1. MgHN(110) surface (Ama2, #40), 8.8 Å slab: HISS (remark: doubtful: it includes the strain energy of another functional's geometry) surface energy per unit area 1.1 J/m2
2. Pd4SrSi2(001) surface (P42/mnm, #136), 3.8 Å slab: PET-OMAD-S (machine-learned potential) surface energy per unit area 1.4 J/m2
3. AuBiAs (P213), (001) surface, 9.8 Å film: BLYP (remark: doubtful: it includes the strain energy of another functional's geometry) surface energy per unit area 0.1 J/m2
4. GaMo4GeC2(11-20) surface (P-6m2, #187), 6.2 Å slab: r²SCAN surface energy per unit area 2.2 J/m2
5. RuV8(101) surface (I4/mmm, #139), 5.6 Å slab: GGA-PBEsol surface energy per unit area 3.2 J/m2
6. InZnNO(010) surface (Pmc21, #26), 11.6 Å slab: r2SCAN+D4 surface energy per unit area 1.9 J/m2
7. ZrPdSb2(100) surface (P4/nmm, #129), 6.3 Å slab: HSE (remark: doubtful: it includes the strain energy of another functional's geometry) surface energy per unit area 1.1 J/m2
8. Mo3ZrC2N2(010) surface (C2/m, #12), 4.4 Å slab: r²SCAN surface energy per unit area 2.7 J/m2
9. Zn9Hf2Sc(100) surface (C2/m, #12), 12.5 Å slab: SevenNet-0 (machine-learned potential) surface energy per unit area 1.3 J/m2
10. Cu2Pd2Ba3(010) surface (C2/m, #12), 8.7 Å slab: HSE (remark: doubtful: it includes the strain energy of another functional's geometry) surface energy per unit area 0.6 J/m2
11. SnPd4Sc2Mg(11-20) surface (R-3m, #166), 4.6 Å slab: WC (remark: doubtful: it includes the strain energy of another functional's geometry) surface energy per unit area 1.4 J/m2
12. SnAu4Y(110) surface (P4/mmm, #123), 10.3 Å slab: HSE (remark: doubtful: it includes the strain energy of another functional's geometry) surface energy per unit area 0.6 J/m2
13. Al3Mo2V2(0001) surface (R-3m, #166), 6.1 Å slab: GGA-PBEsol surface energy per unit area 2.3 J/m2
14. InAu2Tm2(100) surface (P4/mbm, #127), 3.9 Å slab: PET-OMat-S (machine-learned potential) surface energy per unit area 1.1 J/m2
15. Ni3Si4(11-20) surface (R-3m, #166), 9.0 Å slab: OFR2 (remark: doubtful: it includes the strain energy of another functional's geometry) surface energy per unit area 1.8 J/m2
16. ScZrSnC (P-6m2), (11-20) surface, 5.0 Å film: r²SCAN surface energy per unit area 1.8 J/m2
17. Zn2Hg2MgTe5(11-20) surface (R3m, #160), 8.9 Å slab: r²SCAN surface energy per unit area 0.2 J/m2
18. CdZn2Se3 (P31m), (10-10) surface, 18.4 Å film: GGA-PBEsol surface energy per unit area 0.3 J/m2
19. Mn3Si(110) surface (Fm-3m, #225), 7.9 Å slab: DFT-LDA (remark: doubtful: it includes the strain energy of another functional's geometry) surface energy per unit area 3.2 J/m2
20. Co6TaSi6(10-11) surface (P6/mmm, #191), 3.6 Å slab: r²SCAN surface energy per unit area 2.2 J/m2
21. Ga2Al3P4As (Imm2), (010) surface, 7.8 Å film: GGA-PBEsol surface energy per unit area 0.9 J/m2
22. Co4Rh2Ir(100) surface (C2/m, #12), 4.2 Å slab: HSE (remark: doubtful: it includes the strain energy of another functional's geometry) surface energy per unit area 2.0 J/m2
23. Ni2IrLa(11-20) surface (R3m, #160), 6.3 Å slab: rMS-RPBEl (remark: doubtful: it includes the strain energy of another functional's geometry) surface energy per unit area 1.6 J/m2
24. HfNH(110) surface (F-43m, #216), 5.2 Å slab: HSE surface energy per unit area 1.6 J/m2